Relaxed structures from a DFT study of interstitial H near the interface of amorphous Al2O3 on monolayer WSe2

They can include metastable forms and reference structures, such as a clean host or a free molecule. Learned potentials proposed many of the starting structures, and made any amorphous part.

A periodic cell (Al64H9O100Se32W16, charge -1), relaxed in r2SCAN+rVV10:
221
Lattice="13.1978 0 0 0 11.4296 0 0 0 19.3007" pbc="T T T"
Se 0.615 6.491 1.388
Se 7.198 6.49 1.546
Se 5.531 9.355 1.542
Se 0.594 0.795 1.603
Se 3.884 0.79 1.551
Se 7.189 0.782 1.58
Se 10.492 0.779 1.606
Se 5.537 3.628 1.57
Se 8.812 3.635 1.616
Se 2.221 3.651 1.586
Se 3.881 6.469 1.56
Se 2.193 9.355 1.585
Se 8.853 9.354 1.571
Se 12.154 9.368 1.597
Se 12.082 3.73 1.691
Se 10.497 6.493 1.704
W 3.897 2.682 3.24
W 5.563 5.534 3.23
W 2.139 5.608 3.227
W 0.573 8.22 3.235
W 3.887 8.389 3.197
W 7.178 8.391 3.215
W 2.249 11.306 3.241
W 5.521 11.257 3.226
W 0.584 2.704 3.266
W 7.17 2.681 3.264
W 10.418 2.669 3.291
W 8.763 5.518 3.282
W 12.336 5.704 3.279
W 10.489 8.433 3.271
W 8.825 11.243 3.255
W 12.171 11.29 3.27
Se 2.223 9.331 4.847
Se 0.618 0.815 4.92
Se 3.896 0.788 4.919
Se 7.156 0.763 4.915
Se 10.481 0.759 4.923
Se 5.517 3.645 4.921
Se 2.24 3.675 4.901
Se 12.121 3.713 4.906
Se 3.878 6.488 4.864
Se 7.158 6.523 4.928
Se 10.501 6.492 4.908
Se 5.505 9.338 4.869
Se 8.806 9.324 4.899
Se 12.185 9.348 4.914
Se 8.792 3.637 4.958
Se 0.67 6.509 5.097
H 1.421 7.637 7.037
H 1.668 11.246 7.127
Al 10.526 0.46 7.401
H 9.559 6.267 7.37
O 12.251 0.611 7.718
H 7.482 8.58 7.65
O 9.722 10.3 7.712
O 6.989 9.407 7.789
O 1.46 10.639 7.85
O 1.37 2.196 7.926
O 9.477 5.494 7.936
O 1.354 7.723 8.009
O 9.122 1.171 8.097
O 6.882 6.142 8.139
O 4.245 7.519 8.093
O 11.705 3.336 8.323
O 7.093 3.412 8.293
O 12.062 6.088 8.346
O 12.149 9.042 8.312
O 6.648 0.504 8.36
O 4.289 1.948 8.391
Al 8.061 10.927 8.355
Al 12.927 2.184 8.451
O 4.403 4.74 8.512
Al 5.34 8.951 8.462
O 4.247 10.324 8.593
Al 5.395 3.304 8.666
Al 12.881 7.486 8.71
Al 12.982 10.625 8.661
Al 10.957 4.819 8.801
Al 7.967 4.979 8.789
Al 5.373 6.317 8.871
Al 5.065 0.434 8.987
Al 8.303 2.347 9.042
Al 2.753 7.363 9.02
Al 2.61 2.017 9.058
Al 10.609 9.583 9.061
Al 2.465 10.308 9.347
O 9.338 3.728 9.499
O 2.312 5.88 9.839
O 5.943 8.038 9.813
O 11.509 10.934 9.82
O 9.859 8.29 9.903
O 2.741 0.501 10.029
O 0.789 10.087 10.051
O 8.433 10.511 10.088
O 13.149 1.755 10.236
Al 3.596 4.636 10.156
O 2.934 8.69 10.201
O 2.474 3.21 10.402
O 5.332 3.369 10.502
O 0.101 7.459 10.482
O 7.808 1.76 10.61
O 4.924 5.915 10.63
O 5.136 0.633 10.735
O 7.622 5.031 10.652
O 10.663 5.527 10.651
Al 11.968 0.69 11.133
Al 1.006 6.007 11.096
Al 8.577 8.98 11.104
Al 9.258 4.434 11.197
O 0.064 4.479 11.262
Al 10.735 7.285 11.278
Al 8.61 0.306 11.431
Al 13.193 9.244 11.393
Al 6.209 1.828 11.494
Al 0.898 2.824 11.461
Al 5.774 7.684 11.489
Al 6.038 4.75 11.553
Al 3.555 0.611 11.668
O 10.276 0.939 11.692
O 11.506 8.844 11.823
O 9.097 7.459 11.951
Al 3.021 8.692 11.98
O 6.931 8.946 12.009
O 10.452 3.478 12.146
Al 11.722 4.739 12.166
O 12.674 10.854 12.291
O 3.652 10.359 12.409
O 7.114 0.46 12.537
O 2.022 6.2 12.468
O 9.105 10.093 12.495
O 1.916 0.961 12.586
O 6.626 3.292 12.625
O 6.456 6.365 12.624
O 4.397 7.796 12.622
O 1.344 8.871 12.554
O 12.614 1.887 12.685
O 11.67 6.473 12.675
O 4.319 1.893 12.809
O 1.818 3.442 13.031
O 4.53 4.766 13.004
O 8.772 5.12 13.135
Al 8.122 6.75 13.139
Al 10.863 10.011 13.105
Al 10.624 1.941 13.23
Al 0.358 0.51 13.484
Al 7.432 9.666 13.587
Al 2.657 5.095 13.674
O 8.763 2.224 13.79
O 12.213 4.304 13.833
Al 5.011 6.473 13.784
Al 2.771 1.951 13.899
Al 5.216 3.209 13.891
Al 7.961 3.779 13.864
O 10.835 0.089 14.078
Al 7.546 1.013 14.135
Al 3.984 10.39 14.139
Al 0.48 3.518 14.285
Al 11.822 7.086 14.294
O 7.932 8.04 14.339
Al 1.224 8.987 14.284
O 11.004 8.703 14.425
O 5.613 9.979 14.625
O 0.533 10.554 14.736
O 6.569 4.322 14.841
O 3.576 6.177 14.817
O 7.967 10.883 14.79
O 3.373 0.464 14.892
O 6.173 1.817 14.922
O 0.982 1.885 14.881
O 3.687 3.216 14.946
O 2.913 9.114 14.863
O 11.025 2.337 14.992
O 1.394 4.904 14.981
O 0.258 7.647 14.967
Al 11.244 4.08 15.343
O 5.843 7.003 15.426
O 11.176 5.978 15.525
Al 10.673 0.674 15.752
O 9.465 4.205 15.934
Al 7.582 7.658 16.073
Al 10.583 8.964 16.156
O 12.82 3.631 16.276
Al 4.418 6.442 16.323
O 8.987 1.227 16.404
Al 5.805 10.167 16.4
Al 6.66 4.706 16.546
O 9.433 7.723 16.547
Al 8.271 10.934 16.549
O 12.283 0.545 16.555
Al 0.952 4.751 16.64
O 9.961 10.502 16.567
Al 0.25 10.623 16.558
Al 3.265 0.534 16.664
Al 6.135 1.782 16.698
Al 0.314 1.876 16.677
Al 3.691 3.496 16.705
Al 9.673 5.95 16.669
Al 0.214 7.896 16.74
Al 3.069 8.979 16.679
O 7.78 6.004 16.829
O 7.216 9.234 16.817
O 12.175 9.096 16.922
Al 9.019 2.845 17.027
O 4.894 4.816 16.976
O 1.38 9.202 17.029
O 4.112 10.392 16.985
O 6.633 0.168 17.081
O 1.555 0.525 17.089
O 4.384 1.891 17.158
O 7.201 3.126 17.247
O 2.101 3.668 17.344
O 3.704 7.571 17.35
O 0.571 6.311 17.473
O 10.464 5.441 18.132
O 10.315 2.84 18.197
O 12.852 2.182 18.409
H 11.848 2.37 18.376
H 10.479 3.795 18.412
H 0.63 6.305 18.473
H 10.446 6 18.918
H 0.039 2.812 19.037

A periodic cell (Al64H9O100Se32W16, charge -1), relaxed in r2SCAN+rVV10:
221
Lattice="13.1978 0 0 0 11.4296 0 0 0 19.3007" pbc="T T T"
Se 2.569 9.575 1.168
Se 5.858 9.608 1.445
Se 4.173 1.061 1.491
Se 7.51 1.051 1.492
Se 2.534 3.907 1.5
Se 5.857 3.88 1.49
Se 4.211 6.735 1.498
Se 7.537 6.721 1.475
Se 0.862 6.766 1.532
Se 9.167 9.618 1.484
Se 12.445 9.62 1.519
Se 0.93 1.036 1.56
Se 10.807 1.04 1.554
Se 9.145 3.895 1.573
Se 12.433 3.924 1.582
Se 10.797 6.759 1.561
W 5.843 0.093 3.125
W 7.519 8.625 3.124
W 1.042 8.759 3.125
W 4.064 8.751 3.064
W 2.563 11.366 3.144
W 9.135 0.08 3.177
W 12.46 0.087 3.202
W 7.48 2.933 3.194
W 10.798 2.936 3.231
W 0.924 2.984 3.213
W 4.187 2.992 3.171
W 2.544 5.796 3.159
W 5.904 5.779 3.155
W 9.144 5.805 3.211
W 12.41 5.801 3.236
W 10.775 8.651 3.193
Se 4.215 6.814 4.749
Se 5.8 9.584 4.735
Se 0.967 1.017 4.823
Se 4.17 1.023 4.784
Se 7.462 1.011 4.838
Se 0.919 6.828 4.795
Se 7.486 6.772 4.844
Se 9.107 9.598 4.821
Se 12.499 9.587 4.819
Se 10.785 1.008 4.87
Se 2.564 3.935 4.871
Se 5.835 3.906 4.858
Se 9.125 3.884 4.879
Se 12.457 3.893 4.907
Se 10.78 6.772 4.893
Se 2.598 9.589 4.923
H 1.819 10.791 7.038
H 1.427 7.474 7.078
H 9.493 6.199 7.41
O 12.336 0.54 7.692
H 7.401 8.528 7.677
O 6.91 9.36 7.788
O 9.672 10.252 7.779
O 1.353 2.264 7.947
O 9.397 5.399 7.931
O 1.498 10.437 7.875
O 1.294 7.534 8.041
Al 10.609 0.385 8.072
O 6.793 6.063 8.115
O 9.073 1.11 8.227
O 4.156 7.49 8.189
O 6.997 3.357 8.323
O 11.976 5.933 8.328
O 6.605 0.482 8.351
O 4.23 1.902 8.41
O 11.573 3.155 8.351
O 12.091 8.92 8.351
Al 7.999 10.868 8.368
Al 12.927 2.136 8.463
Al 5.287 8.9 8.533
O 4.311 4.702 8.553
Al 12.993 10.502 8.556
Al 5.305 3.272 8.709
Al 12.813 7.321 8.712
O 4.21 10.274 8.679
Al 10.85 4.679 8.818
Al 7.882 4.921 8.803
Al 5.303 6.263 8.888
Al 5.026 0.398 9.002
Al 2.559 1.98 9.092
Al 8.171 2.279 9.094
Al 10.525 9.408 9.061
Al 2.676 7.325 9.153
O 9.241 3.657 9.522
Al 2.417 10.233 9.46
O 11.298 10.997 9.657
O 5.96 7.964 9.828
O 9.682 8.165 9.871
O 2.645 0.46 10.048
O 2.265 5.824 9.959
O 0.651 10.075 10.042
O 8.282 10.448 10.116
Al 3.548 4.575 10.229
O 13.088 1.707 10.253
O 2.827 8.649 10.333
O 2.422 3.145 10.462
O 5.228 3.361 10.547
O 0.012 7.364 10.468
O 5.056 0.643 10.737
O 7.697 1.727 10.675
O 7.547 4.987 10.666
O 10.57 5.446 10.656
O 4.885 5.885 10.659
Al 8.433 8.909 11.113
Al 11.886 0.671 11.151
Al 9.168 4.362 11.231
Al 0.926 5.955 11.175
O 13.189 4.414 11.283
Al 10.604 7.198 11.276
Al 13.069 9.16 11.347
Al 8.488 0.236 11.461
Al 0.841 2.764 11.509
Al 5.678 7.592 11.494
Al 6.106 1.792 11.567
Al 5.986 4.716 11.592
Al 3.48 0.585 11.677
O 10.172 0.87 11.677
O 11.35 8.807 11.695
O 8.99 7.401 11.976
O 6.815 8.868 12.05
O 10.375 3.41 12.166
Al 11.65 4.67 12.187
Al 2.904 8.67 12.229
O 12.524 10.778 12.262
O 3.634 10.361 12.363
O 1.135 8.811 12.502
O 8.99 10.031 12.498
O 6.996 0.401 12.576
O 1.817 0.913 12.597
O 1.876 6.17 12.584
O 4.329 7.696 12.615
O 12.496 1.788 12.689
O 6.524 3.269 12.676
O 6.367 6.283 12.682
O 11.578 6.422 12.665
O 4.232 1.857 12.838
O 1.718 3.385 13.084
O 4.392 4.739 13.075
Al 10.757 9.953 13.073
Al 10.522 1.861 13.242
O 8.684 5.051 13.154
Al 8.031 6.683 13.172
Al 0.259 0.418 13.483
Al 7.301 9.592 13.622
Al 2.544 5.053 13.748
O 8.659 2.163 13.799
O 12.149 4.237 13.85
Al 4.891 6.447 13.82
Al 2.674 1.881 13.935
Al 5.112 3.178 13.932
Al 7.882 3.733 13.947
O 10.72 0.023 14.074
Al 3.886 10.305 14.118
Al 7.453 0.946 14.171
Al 1.118 8.889 14.249
Al 11.745 7.011 14.297
Al 0.406 3.467 14.381
O 7.815 7.962 14.378
O 10.919 8.639 14.391
O 2.835 8.943 14.369
O 5.513 9.916 14.661
O 0.449 10.47 14.727
O 7.873 10.805 14.807
O 3.296 0.364 14.92
O 0.905 1.801 14.905
O 6.089 1.776 14.946
O 6.458 4.296 14.893
O 3.458 6.171 14.892
O 0.156 7.569 14.945
O 10.911 2.266 15.004
O 3.598 3.138 14.992
O 1.347 4.806 15.077
Al 11.143 4.006 15.342
O 11.034 5.894 15.496
O 5.713 7.004 15.535
Al 10.591 0.592 15.758
O 9.309 4.13 15.904
Al 7.504 7.603 16.119
Al 10.541 8.895 16.144
O 12.714 3.55 16.276
O 8.881 1.138 16.412
Al 4.296 6.405 16.364
Al 5.679 10.068 16.429
O 12.213 0.456 16.538
O 9.362 7.663 16.549
Al 0.176 10.507 16.539
Al 6.537 4.651 16.602
O 9.879 10.418 16.573
Al 8.174 10.845 16.563
Al 3.168 0.416 16.674
Al 6.015 1.704 16.716
Al 0.251 1.796 16.698
Al 3.54 3.403 16.745
Al 0.815 4.724 16.74
Al 9.578 5.885 16.669
Al 0.209 7.74 16.746
O 7.683 5.942 16.883
O 12.165 9.009 16.88
O 7.118 9.167 16.865
Al 8.893 2.764 17.005
O 4.741 4.776 17.035
O 1.401 9.076 17.024
O 6.515 0.087 17.084
O 1.468 0.4 17.125
O 3.999 10.264 17.117
O 4.267 1.8 17.183
O 7.079 3.055 17.273
O 1.931 3.497 17.367
O 0.441 6.224 17.483
O 3.699 7.451 17.701
Al 2.901 9.091 17.923
O 10.191 2.785 18.169
O 10.368 5.386 18.154
H 11.719 2.267 18.332
O 12.717 2.077 18.408
H 10.376 3.74 18.367
H 11.206 5.809 18.362
H 3.87 7.067 18.604
H 13.08 2.77 18.981

A periodic cell (Al64H9O100Se32W16, charge -1), relaxed in r2SCAN+rVV10:
221
Lattice="13.1978 0 0 0 11.4296 0 0 0 19.3007" pbc="T T T"
H 2.786 5.992 1.396
Se 4.359 6.811 1.385
Se 4.073 0.991 1.535
Se 2.432 9.538 1.529
Se 5.778 9.609 1.524
Se 0.78 0.917 1.578
Se 7.409 1.014 1.566
Se 10.685 0.973 1.629
Se 2.328 3.789 1.591
Se 5.735 3.838 1.554
Se 9.022 3.85 1.63
Se 0.671 6.633 1.615
Se 7.469 6.687 1.567
Se 10.674 6.722 1.593
Se 12.322 9.546 1.586
Se 9.068 9.565 1.575
Se 12.257 3.832 1.659
W 2.653 5.87 3.112
W 2.45 0.014 3.217
W 5.739 0.067 3.208
W 4.062 2.888 3.205
W 5.747 5.776 3.197
W 0.784 8.587 3.218
W 4.128 8.572 3.153
W 7.398 8.613 3.204
W 9.018 0.026 3.256
W 12.356 0.001 3.281
W 0.68 2.784 3.27
W 7.363 2.898 3.257
W 10.64 2.87 3.309
W 12.19 5.704 3.31
W 9.073 5.763 3.29
W 10.69 8.588 3.275
Se 2.389 3.914 4.804
Se 0.851 6.617 4.81
Se 2.478 9.512 4.846
Se 5.719 9.57 4.837
Se 0.824 0.922 4.944
Se 10.662 0.937 4.949
Se 4.079 1.002 4.883
Se 7.361 0.989 4.913
Se 5.689 3.858 4.888
Se 4.165 6.739 4.904
Se 7.376 6.72 4.891
Se 9.005 9.541 4.89
Se 12.369 9.518 4.929
Se 8.984 3.839 4.96
Se 12.297 3.798 4.971
Se 10.663 6.735 5.016
H 1.347 7.342 7
H 1.754 10.857 6.998
H 9.527 6.203 7.406
O 12.358 0.563 7.685
H 7.44 8.507 7.691
O 6.954 9.343 7.796
O 9.698 10.265 7.768
O 1.482 10.46 7.834
O 1.379 2.273 7.934
O 9.431 5.416 7.95
Al 10.624 0.406 8.016
O 1.29 7.533 7.959
O 6.836 6.1 8.142
O 4.197 7.481 8.123
O 9.088 1.117 8.236
O 6.609 0.453 8.334
O 7.039 3.37 8.321
O 4.261 1.907 8.408
O 11.598 3.172 8.361
O 12.017 5.947 8.371
O 12.114 8.938 8.361
Al 8.023 10.873 8.365
Al 12.953 2.153 8.454
O 4.359 4.708 8.54
Al 5.308 8.904 8.487
O 4.218 10.275 8.623
Al 12.997 10.528 8.576
Al 5.345 3.272 8.695
Al 12.841 7.35 8.718
Al 10.881 4.695 8.835
Al 7.913 4.939 8.812
Al 5.332 6.277 8.893
Al 5.039 0.391 8.992
Al 2.691 7.291 9.022
Al 2.586 1.99 9.077
Al 8.218 2.305 9.107
Al 10.549 9.435 9.058
Al 2.438 10.249 9.372
O 9.275 3.677 9.541
O 11.337 11.014 9.643
O 5.916 7.99 9.829
O 2.285 5.817 9.877
O 9.731 8.188 9.884
O 2.676 0.453 10.019
O 0.703 10.073 10.037
O 8.325 10.455 10.109
O 13.129 1.708 10.234
Al 3.576 4.579 10.204
O 2.845 8.63 10.206
O 2.452 3.152 10.447
O 5.256 3.35 10.532
O 0.09 7.398 10.472
O 5.069 0.593 10.738
O 7.703 1.719 10.66
O 7.562 4.996 10.668
O 10.599 5.47 10.665
O 4.891 5.889 10.657
Al 11.919 0.683 11.134
Al 0.971 5.945 11.12
Al 8.479 8.927 11.116
Al 9.189 4.395 11.245
O 0.023 4.421 11.262
Al 10.648 7.222 11.282
Al 8.518 0.25 11.45
Al 13.145 9.177 11.375
Al 0.872 2.761 11.499
Al 5.709 7.616 11.501
Al 6.109 1.781 11.556
Al 5.993 4.71 11.592
Al 3.484 0.569 11.665
O 10.204 0.883 11.66
O 11.42 8.821 11.71
O 9.034 7.421 11.98
Al 2.948 8.621 11.999
O 6.852 8.889 12.031
O 10.401 3.432 12.16
Al 11.683 4.688 12.17
O 12.593 10.797 12.247
O 3.567 10.313 12.402
O 1.969 6.182 12.498
O 9.031 10.049 12.492
O 7.022 0.393 12.567
O 1.835 0.961 12.553
O 4.339 7.751 12.637
O 1.269 8.832 12.554
O 12.516 1.809 12.653
O 6.566 3.256 12.659
O 6.401 6.316 12.654
O 11.63 6.442 12.657
O 4.272 1.848 12.806
O 4.469 4.73 13.027
O 1.754 3.421 13.064
O 8.709 5.069 13.138
Al 10.793 9.967 13.072
Al 10.557 1.881 13.22
Al 8.064 6.706 13.169
Al 0.278 0.467 13.479
Al 7.333 9.619 13.608
Al 2.591 5.074 13.713
O 8.695 2.164 13.777
O 12.18 4.257 13.828
Al 4.959 6.431 13.81
Al 2.701 1.921 13.899
Al 5.162 3.177 13.92
Al 7.927 3.736 13.93
O 10.773 0.041 14.059
Al 3.913 10.34 14.134
Al 7.478 0.963 14.154
Al 11.772 7.034 14.291
Al 1.144 8.937 14.294
Al 0.442 3.514 14.371
O 7.854 7.996 14.359
O 10.937 8.654 14.379
O 5.543 9.923 14.628
O 0.459 10.515 14.713
O 3.523 6.161 14.834
O 7.896 10.83 14.801
O 3.301 0.42 14.873
O 0.916 1.833 14.862
O 6.109 1.774 14.938
O 6.509 4.282 14.872
O 2.844 9.066 14.851
O 10.946 2.29 14.976
O 3.628 3.166 14.955
O 1.372 4.871 15.04
O 0.177 7.61 14.951
Al 11.172 4.028 15.321
O 11.056 5.913 15.475
O 5.8 6.929 15.463
Al 10.616 0.626 15.741
O 9.348 4.143 15.893
Al 7.525 7.608 16.099
Al 10.532 8.916 16.125
O 12.754 3.583 16.241
Al 4.352 6.4 16.348
O 8.919 1.173 16.399
Al 5.736 10.116 16.409
O 12.225 0.508 16.543
O 9.376 7.676 16.53
O 9.902 10.451 16.549
Al 0.167 10.553 16.545
Al 3.188 0.485 16.648
Al 6.578 4.669 16.578
Al 8.209 10.881 16.555
Al 6.051 1.734 16.713
Al 0.279 1.843 16.679
Al 3.578 3.441 16.715
Al 0.843 4.777 16.712
Al 9.611 5.902 16.667
Al 2.994 8.933 16.672
Al 0.156 7.779 16.78
O 7.151 9.186 16.833
O 7.727 5.949 16.883
O 12.121 9.042 16.887
Al 8.93 2.792 17.013
O 4.797 4.762 16.998
O 1.31 9.145 17.009
O 4.041 10.351 16.972
O 6.565 0.12 17.09
O 1.486 0.465 17.081
O 4.301 1.84 17.161
O 7.118 3.076 17.265
O 1.963 3.545 17.319
O 3.692 7.565 17.368
O 0.358 6.237 17.467
O 10.43 5.421 18.143
O 10.221 2.82 18.184
H 11.313 5.786 18.275
O 12.768 2.143 18.404
H 11.767 2.326 18.351
H 10.4 3.776 18.384
H 13.147 2.828 18.975

A periodic cell (Al64H9O100Se32W16, net moment 1 μB), relaxed in r2SCAN+rVV10:
221
Lattice="13.1978 0 0 0 11.4296 0 0 0 19.3007" pbc="T T T"
H 4.001 8.396 1.38
Se 3.963 0.92 1.549
Se 3.962 6.417 1.502
Se 7.298 6.59 1.539
Se 2.205 9.544 1.526
Se 5.729 9.563 1.508
Se 0.654 0.905 1.615
Se 7.309 0.934 1.565
Se 10.576 0.924 1.619
Se 2.29 3.718 1.579
Se 5.634 3.719 1.579
Se 8.922 3.772 1.625
Se 0.633 6.6 1.577
Se 10.567 6.638 1.63
Se 8.952 9.49 1.566
Se 12.19 9.498 1.581
Se 12.194 3.79 1.661
W 3.978 8.468 3.069
W 5.629 0.008 3.212
W 3.958 2.792 3.247
W 2.294 5.631 3.221
W 5.648 5.645 3.212
W 0.635 8.509 3.223
W 7.285 8.499 3.189
W 2.334 11.416 3.231
W 0.668 2.805 3.286
W 7.279 2.8 3.271
W 10.555 2.817 3.301
W 8.908 5.677 3.274
W 12.21 5.684 3.296
W 10.57 8.542 3.27
W 8.917 11.385 3.257
W 12.216 11.381 3.28
Se 3.973 6.621 4.827
Se 2.371 9.435 4.813
Se 5.579 9.456 4.794
Se 0.691 0.891 4.925
Se 3.982 0.897 4.915
Se 7.262 0.893 4.927
Se 10.556 0.895 4.946
Se 2.328 3.763 4.931
Se 5.609 3.766 4.911
Se 0.688 6.622 4.909
Se 7.246 6.637 4.905
Se 10.554 6.644 4.948
Se 8.876 9.459 4.89
Se 12.233 9.475 4.933
Se 8.899 3.773 4.957
Se 12.218 3.769 4.966
H 1.438 7.665 7.038
H 1.739 11.118 7.099
H 9.558 6.247 7.442
O 12.359 0.583 7.677
H 7.453 8.502 7.712
O 6.969 9.345 7.774
O 9.716 10.273 7.759
O 1.496 10.517 7.814
O 1.409 2.231 7.91
O 9.464 5.432 7.941
Al 10.637 0.409 8.043
O 1.34 7.621 8.001
O 6.871 6.116 8.132
O 4.228 7.491 8.113
O 9.104 1.132 8.225
O 6.621 0.447 8.312
O 11.651 3.218 8.345
O 7.071 3.383 8.317
O 12.046 5.989 8.34
O 12.141 8.961 8.344
O 4.287 1.922 8.399
Al 12.978 2.167 8.45
Al 8.037 10.878 8.362
O 4.393 4.722 8.53
Al 5.328 8.921 8.484
O 4.231 10.289 8.606
Al 13.014 10.554 8.583
Al 5.376 3.284 8.699
Al 12.875 7.381 8.723
Al 10.923 4.731 8.832
Al 7.946 4.954 8.811
Al 5.368 6.292 8.889
Al 5.058 0.402 8.986
Al 2.741 7.314 9.047
Al 10.573 9.44 9.049
Al 2.613 2.001 9.075
Al 8.255 2.327 9.11
Al 2.457 10.265 9.366
O 9.313 3.695 9.536
O 11.359 11.023 9.641
O 5.944 8.006 9.824
O 2.31 5.833 9.868
O 9.76 8.195 9.878
O 2.703 0.466 10.016
O 0.73 10.071 10.026
O 8.353 10.465 10.103
O 13.156 1.717 10.223
Al 3.604 4.595 10.196
O 2.892 8.656 10.217
O 2.473 3.169 10.432
O 5.28 3.367 10.53
O 0.116 7.408 10.474
O 7.727 1.728 10.65
O 4.918 5.906 10.65
O 5.096 0.608 10.73
O 7.594 5.009 10.662
O 10.639 5.488 10.655
Al 11.948 0.702 11.139
Al 1.003 5.958 11.124
Al 8.512 8.94 11.116
Al 9.226 4.417 11.241
O 0.057 4.433 11.261
Al 10.684 7.236 11.282
Al 8.547 0.262 11.446
Al 13.177 9.19 11.379
Al 0.902 2.771 11.502
Al 5.742 7.637 11.5
Al 6.135 1.793 11.553
Al 6.02 4.73 11.589
Al 3.515 0.584 11.663
O 10.232 0.903 11.655
O 11.451 8.837 11.706
O 9.069 7.435 11.978
Al 2.987 8.645 12.007
O 6.886 8.906 12.03
O 10.434 3.45 12.158
Al 11.72 4.701 12.173
O 12.629 10.813 12.241
O 3.601 10.335 12.408
O 1.865 0.984 12.546
O 2.008 6.197 12.495
O 9.063 10.067 12.488
O 7.052 0.411 12.562
O 12.549 1.825 12.643
O 6.436 6.333 12.648
O 4.376 7.769 12.641
O 1.305 8.848 12.552
O 6.596 3.271 12.651
O 11.664 6.454 12.656
O 4.306 1.865 12.801
O 4.506 4.75 13.03
O 1.792 3.439 13.065
O 8.743 5.084 13.132
Al 10.824 9.98 13.07
Al 10.588 1.899 13.22
Al 8.099 6.723 13.169
Al 0.311 0.483 13.474
Al 7.367 9.634 13.61
Al 2.633 5.095 13.716
O 8.729 2.18 13.781
O 12.217 4.27 13.829
Al 4.999 6.451 13.814
Al 2.736 1.942 13.895
Al 5.194 3.195 13.919
Al 7.949 3.747 13.902
O 10.808 0.059 14.052
Al 7.507 0.98 14.149
Al 3.95 10.363 14.138
Al 11.811 7.049 14.289
Al 1.181 8.954 14.292
Al 0.484 3.538 14.372
O 7.895 8.014 14.36
O 10.976 8.67 14.376
O 5.579 9.942 14.631
O 0.494 10.532 14.711
O 3.565 6.181 14.843
O 7.931 10.851 14.799
O 3.332 0.443 14.871
O 0.942 1.85 14.858
O 6.14 1.792 14.935
O 6.552 4.297 14.867
O 0.217 7.626 14.949
O 2.881 9.086 14.851
O 10.987 2.303 14.98
O 3.662 3.186 14.957
O 1.411 4.894 15.041
Al 11.213 4.045 15.324
O 11.105 5.932 15.481
O 5.847 6.944 15.464
Al 10.645 0.635 15.736
O 9.411 4.162 15.923
Al 7.569 7.624 16.1
Al 10.57 8.931 16.121
O 12.804 3.601 16.248
O 8.964 1.189 16.415
Al 4.4 6.423 16.355
Al 5.771 10.134 16.411
O 12.25 0.51 16.546
O 9.418 7.692 16.535
O 9.935 10.463 16.544
Al 0.201 10.562 16.541
Al 3.219 0.512 16.644
Al 6.627 4.688 16.571
Al 8.244 10.897 16.552
Al 0.285 1.844 16.657
Al 6.088 1.753 16.71
Al 3.626 3.474 16.717
Al 0.892 4.806 16.714
Al 9.661 5.919 16.676
Al 3.034 8.952 16.668
Al 0.192 7.795 16.773
O 7.188 9.204 16.836
O 7.774 5.966 16.892
O 12.158 9.059 16.888
Al 8.974 2.809 17.023
O 4.852 4.786 17.002
O 1.349 9.159 17.012
O 4.073 10.377 16.974
O 6.601 0.14 17.092
O 1.515 0.491 17.081
O 4.337 1.864 17.166
O 7.16 3.093 17.267
O 2.034 3.624 17.358
O 3.751 7.598 17.378
O 0.381 6.258 17.477
O 10.248 2.848 18.223
O 10.498 5.456 18.156
H 11.404 5.784 18.222
H 11.797 2.358 18.349
O 12.798 2.165 18.398
H 10.434 3.81 18.394
H 13.193 2.882 18.914
